Calculated properties

At the r²SCAN level, a neutral arsenic monovacancy in TiNiAs (space group Pnma) (arsenic chemical potential at its upper limit) shows a defect formation energy of 3.09 eV.

According to HSE, a magnesium atom occupying a sodium lattice site in Na3AsS3 (space group P2_13) (at (0.82, 0.82, 0.82), Wyckoff 4a) has a (+1/-1) defect level above the top of the valence band of 2.40 eV and a (+1/-1) defect level below the bottom of the conduction band of 1.03 eV.

According to r²SCAN, Si on Hf's site next to Sr on Hf's site in HfZrO4 (space group Pc) (an ordered alloy) (remark: the host may rearrange around Si_Hf–Sr_Hf(0)) has a metastable (0/-1) defect level above the top of the valence band of 0.91 eV.

At the r²SCAN with HSE06 band edges level, a scandium-on-antimony antisite defect in Ca2ScSbO6 (space group P2_1/c) (remark: further charges may be stable) shows a zero-phonon transition energy for electron capture by the q = -1 defect of 4.28 eV, a lattice relaxation energy for electron capture by the -1 charge state of 1.08 eV, an average phonon energy ⟨ħω⟩ for electron trapping at a defect of charge -1 of 59 meV, a lower bound on the Huang–Rhys factor S for electron capture in charge state -1 of 18.5, a classical barrier for nonradiative electron capture in the -1 charge state of 2.35 eV and an emission maximum assuming radiative electron capture by a center of charge -1 of 3.20 eV.

According to r²SCAN with HSE06 band edges, a selenium-on-tellurium antisite defect in Be5Te3Se2 (space group I-4m2) (4f position, fractional coordinates 0, 0.5, 0.64, optimal growth conditions for forming this defect) has a defect formation energy ΔHD,q (q = 0, EF = EV) of 0.05 eV.

According to HSE, an yttrium monovacancy in SrY2O4 (space group Pnma) (Wyckoff position 4c at (0.08, 0.25, 0.39)) (remark: further charges may be stable) has an emission FWHM at 300 K for electron capture in charge state -2 of 0.66 eV.

According to r²SCAN with HSE06 band edges, a zirconium atom occupying a terbium lattice site in α-Tb2S3 (4c site (0.01, 0.25, 0.19), most favorable growth conditions for this defect) has a defect formation energy ΔHD,q (q = +1, EF = EV) of -1.27 eV and a defect formation energy ΔHD,q (q = 0, EF = EV) of 0.04 eV.

At the r²SCAN with HSE06 band edges level, Zn on C's site in 4H-SiC (space group P63mc) (site 2b at 1/3 2/3 0.44) (remark: further charges may be stable) shows a ZPL for capture of a valence-band hole (initial charge state 0) of 1.73 eV, a lattice relaxation energy for hole capture by the 0 charge state of 0.34 eV, an average phonon energy for hole capture in charge state 0 of 79 meV, a lower bound to the Huang-Rhys S factor for hole capture at a centre in charge state 0 of 4.3, a crossing-point barrier for nonradiative multiphonon hole capture by the center in charge state 0 of 1.39 eV and a luminescence band maximum for radiative capture of a hole by the defect with charge 0 of 1.39 eV.